{"compound": "A15 V3Ir", "space_group": "Pm-3n", "method": "WC", "D(E) averaged from about 0.4 eV below to about 0.4 eV above E_F [states/eV per atom]": 0.824}
{"compound": "Zn8SeTe7", "space_group": "Cm, #8", "system": "point defect Va_Te⁰ (site 2 of 5), 32 atoms per supercell", "method": "HSE06", "calculated largest spacing between adjacent energy levels near the Fermi level [eV]": 1.900, "calculated HOMO-LUMO gap [eV]": 1.900}
{"compound": "NaIBr3", "space_group": "P-1, #2", "system": "point defect S_Br (3-fold site), substitution level 1/18", "method": "HSE06", "remark": "doubtful", "calculated largest spacing between adjacent energy levels near the Fermi level [eV]": 1.335}
{"compound": "SrI2", "space_group": "Pbca, #61", "system": "point defect Te_I (3-fold site), substitution level 1/16", "method": "LDA", "total spin magnetic moment of the cell [Bohr magnetons]": 1}
{"compound": "(001)-oriented Ti3SiC surface", "space_group": "Pnma, #62", "system": "5.9 Å thin film", "method": "r²SCAN", "E_vac − E_F [eV]": 4.07}
{"compound": "K4Ru2OCl10", "space_group": "I4/mmm, #139", "system": "point defect Ca_K (12-fold site), dopant: Ca, 25%", "method": "LDA", "total spin magnetic moment of the cell [Bohr magnetons]": 1, "maximum local spin moment [Bohr magnetons]": 0.327}
{"compound": "CaHfN2", "space_group": "R-3m, #166", "method": "r²SCAN", "V/N [Å³/atom]": 13.0}
{"compound": "Sn3Ge2Si7", "space_group": "Pm, #6", "system": "point defect Al_Ge (next to 2 Si and 2 Sn), substitution level 1/4", "method": "r²SCAN", "calculated HOMO-LUMO gap [eV]": 0.000}